{"compound": "ScZrZn", "space_group": "P4/nmm", "system": "on the lattice of ScZrAl", "method": "r2SCAN", "resistivity from phonons at 300 K (in the basal plane) [μΩ cm]": 53.04, "resistivity from phonons at 300 K (along c) [μΩ cm]": 116.1, "electron-phonon coupling constant λ": 0.690, "electrons' mean free path at 300 K [nm]": 2.231}
{"compound": "CaPdAl", "space_group": "P4/nmm", "method": "r2SCAN", "resistivity from phonons at 300 K (in the basal plane) [μΩ cm]": 11.32, "resistivity from phonons at 300 K (along c) [μΩ cm]": 48.64, "electron-phonon coupling constant λ": 0.372, "electrons' mean free path at 300 K [nm]": 8.685}
{"compound": "Cu2ZrGe", "space_group": "#194", "method": "r2SCAN", "resistivity from phonons at 300 K (in the basal plane) [μΩ cm]": 26.29, "resistivity from phonons at 300 K (along c) [μΩ cm]": 36.51, "electron-phonon coupling constant λ": 0.125, "electrons' mean free path at 300 K [nm]": 19.17}
{"compound": "Mo5TiSb2", "space_group": "#115", "method": "r2SCAN", "resistivity from phonons at 300 K (in the basal plane) [μΩ cm]": 19.09, "resistivity from phonons at 300 K (along c) [μΩ cm]": 25.98, "electron-phonon coupling constant λ": 0.500, "electrons' mean free path at 300 K [nm]": 5.631}
{"compound": "Sc2TeS", "space_group": "P63/mmc", "method": "r2SCAN", "remark": "doubtful", "resistivity from phonons at 300 K (in the basal plane) [μΩ cm]": 30.35, "resistivity from phonons at 300 K (along c) [μΩ cm]": 71.26, "electron-phonon coupling constant λ": 0.111, "electrons' mean free path at 300 K [nm]": 13.05}
{"compound": "GaCuMo4", "space_group": "#97", "system": "at the lattice parameters of Ta4CuGa", "method": "PBEsol", "resistivity from phonons at 300 K (in the basal plane) [μΩ cm]": 144.4, "resistivity from phonons at 300 K (along c) [μΩ cm]": 86.11, "electron-phonon coupling constant λ": 0.667, "electrons' mean free path at 300 K [nm]": 1.968}
{"compound": "Y3AuAg2", "space_group": "P-3m1", "method": "r2SCAN", "resistivity from phonons at 300 K (in the basal plane) [μΩ cm]": 25.69, "resistivity from phonons at 300 K (along c) [μΩ cm]": 26.83, "electron-phonon coupling constant λ": 0.425, "electrons' mean free path at 300 K [nm]": 5.390}
{"compound": "ZrTi3C2As2", "space_group": "#156", "system": "at the lattice parameters of Ti3TaC2As2", "method": "r2SCAN", "resistivity from phonons at 300 K (in the basal plane) [μΩ cm]": 46.42, "resistivity from phonons at 300 K (along c) [μΩ cm]": 57.61, "electron-phonon coupling constant λ": 0.760, "electrons' mean free path at 300 K [nm]": 2.778}
{"compound": "In2Pt", "space_group": "#140", "method": "PBEsol", "resistivity from phonons at 300 K (in the basal plane) [μΩ cm]": 10.26, "resistivity from phonons at 300 K (along c) [μΩ cm]": 17.44, "electron-phonon coupling constant λ": 0.473, "electrons' mean free path at 300 K [nm]": 10.10}
{"compound": "Ni2HfSi2", "space_group": "#139", "system": "+2% [001] uniaxial strain, lateral dimensions fixed", "method": "r2SCAN", "resistivity from phonons at 300 K (in the basal plane) [μΩ cm]": 16.74, "resistivity from phonons at 300 K (along c) [μΩ cm]": 8.820, "electron-phonon coupling constant λ": 0.302, "electrons' mean free path at 300 K [nm]": 8.469}
{"compound": "AlCuIr2", "space_group": "#123", "method": "r2SCAN", "resistivity from phonons at 300 K (in the basal plane) [μΩ cm]": 17.98, "resistivity from phonons at 300 K (along c) [μΩ cm]": 17.31, "electron-phonon coupling constant λ": 0.353, "electrons' mean free path at 300 K [nm]": 5.137}
{"compound": "TiBe5", "space_group": "#191", "system": "at the lattice parameters of Be5Hf", "method": "r2SCAN", "resistivity from phonons at 300 K (in the basal plane) [μΩ cm]": 30.13, "resistivity from phonons at 300 K (along c) [μΩ cm]": 29.82, "electron-phonon coupling constant λ": 0.343, "electrons' mean free path at 300 K [nm]": 7.565}